{"formula": "BaSrSb₂H₂", "sg": "P1, No. 1", "xc": "PET-OMat-S (machine-learned potential)", "atomic volume [Å3/atom]": 27.9}
{"formula": "Be₂ZnTe₃", "sg": "Cc, No. 9", "xc": "MACE-MPA-0 (machine-learned potential)", "atomic volume [Å3/atom]": 25.2}
{"formula": "Te₂O₃F₂", "sg": "P-1, No. 2", "xc": "rev-vdW-DF2", "atomic volume [Å3/atom]": 14.2}
{"formula": "Na₃CuHg₂Ge₂S₈", "sg": "C2, No. 5", "xc": "DFT (PBEsol)", "atomic volume [Å3/atom]": 23.3}